VSiSb (P4/nmm, #129), Nb substitutional on vanadium (Nb(V)), 1 out of 8; MS1; substitutional energy -0.25 eV
Ni₃Sb (Pm3̄n, #223), Pb substitutional on Sb (Pb(Sb)), 1 out of 8; r2SCAN meta-GGA; substitutional energy 1.39 eV
Nb₂Ir₂In (P4/mbm, #127), Sn substitutional on In (Sn(In)), 1 out of 6; TM (remark: doubtful: it includes the strain energy of another functional's geometry); substitutional energy -0.11 eV
stannite-type Cu₂CdGeTe₄, Cr substitutional on Cu (Cr(Cu)), 1 out of 8; PET-OMat-S (machine-learned potential); substitutional energy 0.87 eV
Sc6MoAs2 (P-62m), Ta substituting for Sc (12-fold site), 1 in 18; r2SCAN meta-GGA; substitutional energy 0.64 eV
gamma-Ti3O5 (C2/c), F substituting for O (site 1 of 3), 1 in 20; SevenNet-0 (machine-learned potential); substitutional energy 0.41 eV
WTiC₂ (P31m, #157), Mn substitutional on Ti (Mn(Ti)) (3-fold site), 1 out of 9; r2SCAN+rVV10; substitutional energy 1.47 eV
MgTiF₆ (R3̄, #148), Sb substitutional on Ti (Sb(Ti)), 1 out of 4; PET-OMat-S (machine-learned potential); substitutional energy 6.48 eV